Computed values

a free-standing (111) film of 3 cation layers cut from monoclinic (P21/c) Hf0.5Zr0.5O2, Hf and Zr in alternate planes, in-plane lattice relaxed, with areas as cut, bare by r2SCAN+rVV10 (remark: not checked against measurements) => lower principal in-plane strain from the bulk's lattice (positive if tensile) -3.91 %, higher principal in-plane strain from the bulk's lattice (positive if tensile) -0.37 %, energy gained by relaxing the in-plane lattice 53.3 meV per cation
slab model of the orthorhombic Pca21 HfO₂ (111) surface (free-standing, 3 cation layers), polar axis ∥ c, uncapped, with in-plane lattice relaxation, areas quoted as cut by r2SCAN+rVV10 (remark: not checked against measurements) => lower principal in-plane strain from the bulk's lattice (positive if tensile) -2.39 %, higher principal in-plane strain from the bulk's lattice (positive if tensile) -2.03 %
a free-standing (100) film of 2 cation layers cut from polar orthorhombic (Pca21) ZrO2, polar axis c, in-plane lattice relaxed, with areas as cut, bare by r2SCAN+rVV10 (remark: not checked against measurements; the film left that phase as it relaxed, and what it became depends on the search) => lower principal in-plane strain from the bulk's lattice (positive if tensile) -8.31 %, higher principal in-plane strain from the bulk's lattice (positive if tensile) 9.86 %, energy gained by relaxing the in-plane lattice 434.8 meV per cation